| Formula | Space group | System | Functional | Remark | Result |
|---|---|---|---|---|---|
| (0001)-oriented SrY4Si3O13 surface | #174 | - | r²SCAN | may be polar | surface energy 1.86 J/m² |
| Cu3SiTe4 | #121 | - | HSEsol | - | volume 25.0 Å³ per atom |
| Fe4Sb5Te3 | #1 | - | r²SCAN | - | volume 21.3 Å³ per atom |
| Cs2NaGdHF5 | Amm2 | site: Gd1 | r²SCAN+U ΔSCF, scaled to measurement | - | energy of Ce³⁺'s lowest 4f-5d absorption 2.60 eV; energy of Ce³⁺'s 5d-4f emission 2.28 eV |
| PrAu2Al2 | #129 | - | r²SCAN | - | formation energy -0.82 eV per atom |
| MnO | I-4m2 | (100) surface, on: cation | r²SCAN | - | adsorption energy of CO on a metal or metalloid ion -0.69 eV; adsorption energy of H2O on a metal or metalloid ion -1.27 eV; adsorption energy of CO on a metal or metalloid ion less that of H2O 0.59 eV |
| Mg6Sb2Te3 | #44 | - | r²SCAN+rVV10 | - | formation energy -0.72 eV per atom |
| BaCu2O4 | #88 | - | r²SCAN | - | magnetic moment 0.00 μB per atom |